Simulation summary

crystal; symmetry; case; method; azimuthally averaged tensile surface stress [N/m]
LiYCu2P2; P-3m1; (01-11) surface, ending in half a plane of Li over Cu; DFT (r2SCAN); 1.2
Ba2SrB18; P4/mmm; (113) surface, ending in 9 B over Ba2Sr; DFT (r2SCAN); 0.6
Ba3Si4P6; P21/m, no. 11; (10-1) surface plane, top layer a half layer of Ba, then Si; DFT (r2SCAN); 0.6
zinc molybdate; P2/c, no. 13; (001) surface plane, top layer O, then O and ZnMo; DFT (r2SCAN); -0.3
RbHg2; Imma, no. 74; (011) surface plane, top layer Hg, then Hg and Rb; DFT (r2SCAN); 0.0
C12H12BN8Tl; P-1, no. 2; (001) surface plane, top layer H (out of NH), then a half layer of C2H2, C, H, N (out of NH) and Tl; r2SCAN+rVV10; -0.1
YbMo6S8; R-3; (10-11) surface, ending in half a plane of Yb over S; DFT (r2SCAN); -1.6
BaPtCd2; Cmcm, no. 63; (001) surface plane, top layer Cd, then BaPt; DFT (r2SCAN); 0.3